DFT results

Formula & Symmetry & System & Method & Remark & Result \\
\hline
Pd substituting for one Si atom at a depth of 0.3 Å in Ni/Si-terminated NiSi(111) & - & palladium atom shifts off its nominal site on relaxing, crystal axes b < a < c & rev-vdW-DF2 & this method missed its lab check on pure metals & E_f(Pd_Si) with respect to solid Pd and Si 0.68 eV; segregation energy relative to the equivalent site 4.9 Å below the surface (negative if this site is favored) -0.66 eV \\
gas-phase reaction Ru(dmpd)2 → Ru(CH3C(CH2)CHC(CH2)CH2) + CH3C(CH2)CH2C(CH2)CH3 & - & dmpd: 2,4-dimethylpentadienyl & r2SCAN-D4//PBE0-D3(BJ) & not checked against measurements & molar reaction enthalpy at 298 K 413.1 kJ/mol \\
PtAl & P213, no. 198 & isolated 0.73 nm thick (100) slab, 6 atomic planes, Al/Pt-terminated top and bottom, each cut 0.92 Å above the next Al/Pt plane, 300 K, J ∥ higher-σ in-plane <100> axis & r²SCAN & not checked against measurements & conductance per unit width in the ballistic limit (Fermi energy shifted by -0.2 eV) 4.84 G₀/nm; conductance per unit width in the ballistic limit (Fermi energy shifted by -0.1 eV) 4.86 G₀/nm; conductance per unit width in the ballistic limit (Fermi energy shifted by +0.1 eV) 4.16 G₀/nm; conductance per unit width in the ballistic limit (Fermi energy shifted by +0.2 eV) 4.05 G₀/nm \\
the gas-phase dissociation GaH(OH)⁻ → GaH⁻ + OH & - & - & ωB97M-V//ωB97X-D3(BJ) & not checked against measurements & dissociation energy D_0 4.23 eV \\